Within HSE, a Rh(Ti) center in Se₄Ti₃ (P6₃/m) (1 out of 12) is found to have a DOS near EF (about ±0.4 eV) of 0.433 states/eV per atom.
Within optB88-vdW+U+SOC, a Ni(Hf) center in cubic hafnium(IV) nitride (1 out of 12) (remark: doubtful: the moment doesn't fit the electron count, so bands are partly filled on this k-mesh) is found to have a M_tot per cell of 1.124 μB, a largest single-site spin moment (m_max) of 1.433 μB and a maximum on-site orbital magnetic moment (absolute value) of 0.116 μB.
Nb₄S₅Se₃ (Cm) was studied in rVV10, where its V/N equals 21.0 Å^3/atom.
The (1 0 0) surface plane of AuCuSi₂Y (I4̄m2) (12.1 Å thick film) was studied in HSEsol (remark: doubtful), where its DOS near EF (about ±0.2 eV) equals 0.227 states/eV per atom.
Within r²SCAN, CrMnTiV (P4mm) is found to have a mean magnitude of the group velocity on the Fermi surface of 3.985 10⁵ m/s.
A Nb(Ti) center (8-fold site) in Cs₄S₁₄Ti₃ (C2/c) (1 out of 6) was studied in TPSSh, where its computed widest gap in the density of states around EF equals 1.158 eV, its computed HOMO-LUMO gap equals 0.920 eV, its M_tot per cell equals 1 μB and its largest single-site spin moment (m_max) equals 0.597 μB.
Within HSEsol+SOC, LuTaO₄ (lutetium tantalate) (C2/m) is found to have a computed Eg^dir of 5.916 eV.
Bi substituting for In (4-fold site) in Pt3In7 (Im-3m) (1 in 28) was studied in r2SCAN+SOC (remark: doubtful: it includes the strain energy of another functional's geometry), where its energy of substitution equals 1.15 eV.